Simulation summary

disilicon dinitride oxide (Si₂N₂O) [#36], Sc dopant on a Si site (ScSi), charge 0, spin 1/2, about C1 symmetry, nucleus: N with 3 Si at 1.72 to 1.73 Å, 2.76 Å from the atom with the most spin / DD-PBE0 on HSE06 geometries / isotropic ¹⁴N hyperfine coupling a: 1.40 MHz / axial ¹⁴N hyperfine coupling b (A∥ = a + 2b): 1.97 MHz / quadrupole coupling eQVzz/h of ¹⁴N: -1.97 MHz / net spin on the atom (in its Voronoi cell): 0.032 electrons
[Co(C₂H₇NO)₂(H₂O)₂]³⁺(aq), octahedral, singlet, ligand bound by 2 alcohol OH and 2 amine N, protonated at coordinated alcohol O ×2; ligand, in any protonation state: ethanolamine / ωB97M-V/SMD//B3LYP-D4 with no outer waters / lowest Wiberg bond order from Co to the ligand's alcohol OH: 0.28 / highest Wiberg bond order from Co to the ligand's alcohol OH: 0.35 / lowest Wiberg bond order from Co to the ligand's amine N: 0.50 / highest Wiberg bond order from Co to the ligand's amine N: 0.52 / lowest Wiberg bond order from Co to water: 0.27 / highest Wiberg bond order from Co to water: 0.34
a-Ga-Zn-O (cation ratio Ga:Zn = 1:1), O atom (bonded to 2 Ga and 1 Zn; 3.78 Å from the defect) at interstitial H (charge +1; as a hydroxyl; nearest metals Ga at 2.4 Å, Zn at 2.5 Å, Ga at 2.6 Å, Zn at 3.1 Å and Zn at 3.1 Å) / r2SCAN (remark: not checked against measurements; a learned potential made the glass; includes a lasting rearrangement of the glass; without the cell's charged background, about 0.2 eV higher per unit of positive charge; with the core hole its sign may differ) / initial-state O 1s binding-energy shift (relative to its element's mean in the defect-free film): 0.12 eV / initial-state O 1s binding-energy shift (relative to the same atom without the defect): 0.04 eV
clean Ge(100)-p(2×2) with buckled dimers, F atom (bonded to C; F-C 1.37 Å; one of 4 alike) of intact adsorbed hexafluorobutadiene, 0.78 nm⁻² coverage / r²SCAN+rVV10 / height above the adsorbate-free surface's top heavy atom: 2.0 Å
aqueous cleavage of the Si-O bond of SiF-O at a corner of the cube Si8O12, whose other corners bear H (a cluster model of SiO2) by F⁻, 3 additional explicit water molecules, 1 M etchant, associative mechanism / LC-ωPBE-D3(BJ)/SMD//B3LYP-D4 (remark: this method missed its lab check) / Gibbs energy of the reactant complex relative to the separated reactants (25 °C): 38.3 kJ/mol / Gibbs energy of the first transition state relative to the separated reactants (Si-F forms, 25 °C): 45.5 kJ/mol / Gibbs energy of the intermediate relative to the separated reactants (adduct, 25 °C): 26.2 kJ/mol / Gibbs energy of the second transition state relative to the separated reactants (Si-O breaks, 25 °C): 78.7 kJ/mol / Gibbs energy of the product complex relative to the separated reactants (25 °C): 14.1 kJ/mol
dissociation of adsorbed AlI₃ into AlI₂* and I* on the Al/Ni-terminated (110) surface of NiAl at an EtCp precoverage of 3.0 nm⁻², 1.64 nm² of surface per periodic cell / rev-vdW-DF2 (remark: this method missed its lab check on clean surfaces' barriers; an adsorbed state may be short-lived; it may split as it lands; the saddle has no imaginary mode on a rigid slab) / activation barrier from the adsorbed reactant: 1.19 eV
non-crystalline SiO₂ carrying 4.1 OH per nm² of surface, N atom (in C2H6NZr; bonded to 2 C and Zr) of the adsorbed product of the step O-H* + (O)2Zr(NMe2)2* → (O)3Zr(NMe2)* + HNMe2 (earlier: Zr(NMe2)4 binds at O-H and loses NMe2 as HNMe2, then the grafted group loses NMe2 as HNMe2 to another O-H), 0.69 nm⁻² coverage / r²SCAN ΔSCF on r²SCAN+rVV10 geometries (remark: its lab check passed, but had no case like this; one small patch, and a learned potential made the glass; the surface is metastable, as it has a lower form; the product may have lower forms) / core-level N 1s binding energy (from the vacuum level of the adsorbate-free surface, calibrated to one measured line): 403.90 eV
gaseous ZnMe2(NCMe), name: (acetonitrile)dimethylzinc / binary-encounter-Bethe (BEB) theory on G0W0 levels//ωB97X-D3(BJ) (remark: not checked against measurements) / electron energy at the peak of the ionization cross section: 78 eV
a single Y adatom on monolayer MoTe2 / r²SCAN+rVV10 / distance to the nearest Te atom (at the easiest hop's saddle): 2.94 Å / height above the clean surface's outermost atom (at the easiest hop's saddle): 2.20 Å / Bader charge (at the easiest hop's saddle): 1.01 e / magnitude of its Hirshfeld spin moment (at the easiest hop's saddle): 1.39 μB
zircon (ZrSiO₄), Zr vacancy (VZr), M_tot = 1 μ_B at q = -3, M_tot = 0 μ_B at q = -4 / HSE06 (remark: one charge is never the lowest (negative U); such values missed their lab check) / relaxation energy (charge -3, from the geometry of charge -4): 0.97 eV / Huang Rhys factor (charge -3, from the geometry of charge -4): 19 / effective phonon energy (charge -3, along the -3/-4 configuration coordinate): 43 meV / relaxation energy (charge -4, from the geometry of charge -3): 1.54 eV / Huang Rhys factor (charge -4, from the geometry of charge -3): 26 / effective phonon energy (charge -4, along the -3/-4 configuration coordinate): 53 meV
Ge4Se3S [P-1], interstitial K, an ordered alloy / DD-RSH-CAM (remark: this charge state isn't settled) / distance from the K atom to its nearest neighbour, S (charge +1): 2.68 Å
a Si vacancy near the interface of Al2O3 on Si(001), 0.4 Å into the Si from interface 2, the lower (001) face of Si against Al2O3, at a site bonded to 2 O + 2 Si / HSE06 (remark: one site in one model; includes a wider rearrangement of the stack; not converged with the cell's size; this method missed its lab check) / effective correlation energy U (charge -1): 0.33 eV
InMe3 adsorbed on bare tetragonal SrTiO3(001), SrO-ended, molecularly adsorbed at 0.83 per nm² / HSE06-D3//r²SCAN+rVV10 (remark: not checked against measurements; the real surface's reconstruction is left out) / adsorption energy (negative if bound): -2.40 eV
IrF on Ir(111) with 23.3 preadsorbed B atoms per nm², 1.03 nm² of surface per periodic cell / optB88-vdW//rev-vdW-DF2 (remark: the same calculation in rev-vdW-DF2 missed its lab check on clean surfaces; the surface itself rearranges; the search may have missed a lower arrangement of the layer) / formation energy (against Ir(s), HF(g) and H2(g)): -0.63 eV / change in adsorption energy from the clean surface (positive if weaker): -1.21 eV
Si–N bond-breaking reaction between OH⁻ and a cluster mimicking silicon nitride (Si(OH)₃-NH₂) under aqueous conditions, 2 additional explicit water molecules, 1 M etchant, associative mechanism / ωB97M-V/SMD//B3LYP-D4 (remark: this method missed its lab check) / Gibbs energy of the reactant complex relative to the separated reactants (25 °C): -5.5 kJ/mol / Gibbs energy of the first transition state relative to the separated reactants (Si-O forms, 25 °C): 38.8 kJ/mol / Gibbs energy of the first intermediate relative to the separated reactants (adduct, 25 °C): 7.7 kJ/mol / Gibbs energy of the second transition state relative to the separated reactants (H transfer, 25 °C): 22.8 kJ/mol / Gibbs energy of the second intermediate relative to the separated reactants (adduct, 25 °C): -1.0 kJ/mol / Gibbs energy of the third transition state relative to the separated reactants (H transfer, 25 °C): 2.1 kJ/mol
ferroelectric Pca2_1 ZrO₂(001) film sandwiched between Ti-terminated TiN(111) electrodes under short-circuit conditions, 8 cation planes thick, rock-salt TiN strained to fit the film, abrupt single-domain model, polarization counted from cubic fluorite, with 1 O removed for each outermost cation at its top interface, polarized toward the top interface / LDA on r²SCAN+rVV10 geometries (remark: not checked against measurements; a band edge is near the Fermi level in r2SCAN+rVV10, so carriers may spill into the film; the film became distorted at an interface) / out-of-plane electric field in the film (negative if it opposes the polarization): -3.1 MV/cm